CsKSiH6 (F-43m), (110) surface, 8.6 Å film by MS-B86bl (remark: doubtful: it includes the strain energy of another functional's geometry) -> surface energy σ 0.11 J/m²
lithium-intercalated graphite (LiC6), (10-10)-oriented surface, 11.2 Å film by WC (remark: doubtful: it includes the strain energy of another functional's geometry) -> surface energy σ 4.32 J/m²
cubic TlLi (Pm-3m), (110)-oriented surface, 7.2 Å film by mBEEF (remark: doubtful: it includes the strain energy of another functional's geometry) -> surface energy σ 0.49 J/m²
orthorhombic ZnRhSr (Pnma), (110)-oriented surface, 7.7 Å film by r²SCAN -> surface energy σ 0.97 J/m²
EuFCl (P4/nmm), (100) surface, 10.1 Å film by r²SCAN -> surface energy σ 0.60 J/m²
orthorhombic Rb4CsI5 (Immm), (100)-oriented surface, 7.8 Å film by GGA-PBEsol -> surface energy σ 0.18 J/m²
CuBiO3 (Pnma), (100) surface, 6.6 Å film by GGA-PBEsol -> surface energy σ 0.40 J/m²
monoclinic BeRbI3 (C2/m), (001)-oriented surface, 6.0 Å film by HSE -> surface energy σ 0.03 J/m²
stetindite (cerium(IV) silicate), (110)-oriented surface, 9.9 Å film by HSE -> surface energy σ 0.97 J/m²
hexagonal LaC8 (P6/mmm), (10-11)-oriented surface, 12.7 Å film by GGA-PBEsol -> surface energy σ 1.61 J/m²
orthorhombic Cu5CoTi6 (Cmm2), (010)-oriented surface, 19.4 Å film by MACE-MPA-0 (machine-learned potential) -> surface energy σ 1.60 J/m²
tetragonal Pd2ZrHf3 (P4mm), (110)-oriented surface, 4.6 Å film by PET-OMAD-S (machine-learned potential) -> surface energy σ 1.70 J/m²
tetragonal Au2Cs3Br (P4/mmm), (110)-oriented surface, 8.9 Å film by HSE -> surface energy σ 0.13 J/m²
NbRu3Ge2 (P4/mmm), (110) surface, 4.2 Å film by MACE-MPA-0 (machine-learned potential) -> surface energy σ 1.58 J/m²
tetragonal ZnLiKTe2 (I-4m2), (100)-oriented surface, 8.7 Å film by r²SCAN -> surface energy σ 0.32 J/m²
cubic CoFeMnTi (F-43m), (110)-oriented surface, 6.1 Å film by r²SCAN (remark: doubtful) -> surface energy σ 2.20 J/m²
BaAgF5 (P-1), (100) surface, 8.3 Å film by r2SCAN+D3(BJ)-ATM (remark: doubtful: it includes the strain energy of another functional's geometry) -> surface energy σ 0.50 J/m²
TaNbWMo (F-43m), (110) surface, 6.8 Å film by PET-MAD-S 1.6 (machine-learned potential) -> surface energy σ 2.84 J/m²
rhombohedral Sc2AsTe (R-3m), (11-20)-oriented surface, 13.8 Å film by GGA-PBEsol -> surface energy σ 1.14 J/m²
PbBiO2Cl (Cmcm), (110) surface, 5.1 Å film by r²SCAN -> surface energy σ 0.38 J/m²
Te (Pm-3m), (001) surface, 9.7 Å film by mBEEF -> surface energy σ 0.14 J/m²
tetragonal PtTa (P4/nmm), (110)-oriented surface, 14.2 Å film by r²SCAN -> surface energy σ 2.16 J/m²
orthorhombic WUC2 (Pnma), (001)-oriented surface, 5.5 Å film by PET-MAD-S 1.6 (machine-learned potential) -> surface energy σ 2.87 J/m²
HgInPSe (R3m), (11-20) surface, 6.3 Å film by WC (remark: doubtful: it includes the strain energy of another functional's geometry) -> surface energy σ 0.52 J/m²
tetragonal NbTi2Ge2 (P4/mbm), (100)-oriented surface, 10.2 Å film by SevenNet-0 (machine-learned potential) -> surface energy σ 2.06 J/m²
monoclinic YHOSe (P21/m), (010)-oriented surface, 11.8 Å film by HISS (remark: doubtful: it includes the strain energy of another functional's geometry) -> surface energy σ 0.68 J/m²
tetragonal Al3Pd2Co (P4/mmm), (101)-oriented surface, 11.1 Å film by r²SCAN -> surface energy σ 2.04 J/m²
tetragonal InZnZr2 (P4/mmm), (110)-oriented surface, 8.6 Å film by r2SCAN+D3(BJ) -> surface energy σ 1.74 J/m²
hexagonal Fe3Zr2Si (P63/mmc), (10-10)-oriented surface, 12.8 Å film by N12 (remark: doubtful: it includes the strain energy of another functional's geometry) -> surface energy σ 2.77 J/m²
tetragonal CuAgTeO (P4/nmm), (100)-oriented surface, 11.3 Å film by OFR2 (remark: doubtful: it includes the strain energy of another functional's geometry) -> surface energy σ 0.13 J/m²
trigonal HgCd3Te4 (P3m1), (11-20)-oriented surface, 4.6 Å film by DFT-LDA (remark: doubtful: it includes the strain energy of another functional's geometry) -> surface energy σ 0.30 J/m²
orthorhombic Rh3V2 (Immm), (001)-oriented surface, 20.6 Å film by r2SCAN+SOC -> surface energy σ 2.25 J/m²